Calculated properties

Task: estimate the PBEsol result for Ti$_5$In$_2$Sb (titanium indium antimonide) [I4/mmm] (remark: without LO-TO splitting).
Answer: maximum zone-center phonon frequency (no LO-TO splitting) 262 1/cm

Task: estimate the PET-MAD-S 1.6 (machine-learned potential) result for Pb$_4$SnSe$_4$Te [R-3m] (remark: without LO-TO splitting).
Answer: maximum zone-center phonon frequency (no LO-TO splitting) 158 1/cm

Q: What does PBEsol give for FrAgS (francium silver sulfide) [Cmcm] (remark: without LO-TO splitting)?
A: The maximum zone-center phonon frequency (no LO-TO splitting) is 336 1/cm.

Q: What does SevenNet-0 (machine-learned potential) give for RuCuO$_4$ (ruthenium copper oxide) [P2$_1$/c] (remark: without LO-TO splitting)?
A: The maximum zone-center phonon frequency (no LO-TO splitting) is 640 1/cm.

Task: estimate the rVV10 result for PdSnSe4 [C2/m] (remark: without LO-TO splitting).
Answer: maximum zone-center phonon frequency (no LO-TO splitting) 224 1/cm

Task: estimate the PBEsol result for TaRhCoZn intermetallic [F-43m] (remark: without LO-TO splitting).
Answer: maximum zone-center phonon frequency (no LO-TO splitting) 215 1/cm

Q: What does EAM (force field) give for Fe$_2$PtNi intermetallic [I4/mmm] (remark: without LO-TO splitting)?
A: The maximum zone-center phonon frequency (no LO-TO splitting) is 269 1/cm.

Q: What does PBEsol give for V$_2$TaNb$_2$C$_5$ (vanadium tantalum niobium carbide) [C2/m] (remark: without LO-TO splitting)?
A: The maximum zone-center phonon frequency (no LO-TO splitting) is 752 1/cm.

Q: What does PET-OMAD-S+D3(BJ) (machine-learned potential) give for Mg$_3$HfTi$_2$N$_6$ (magnesium hafnium titanium nitride) [C2/m] (remark: without LO-TO splitting)?
A: The maximum zone-center phonon frequency (no LO-TO splitting) is 715 1/cm.

Task: estimate the PET-OMAD-S (machine-learned potential) result for ScAu$_2$AgGa$_2$ intermetallic [P-3m1] (remark: without LO-TO splitting).
Answer: maximum zone-center phonon frequency (no LO-TO splitting) 207 1/cm

Q: What does PBEsol give for Rb2YScS4 [P-3m1] (remark: without LO-TO splitting)?
A: The maximum zone-center phonon frequency (no LO-TO splitting) is 334 1/cm.

Q: What does PBEsol give for La$_2$Au$_6$Al intermetallic [P-3m1] (remark: without LO-TO splitting)?
A: The maximum zone-center phonon frequency (no LO-TO splitting) is 285 1/cm.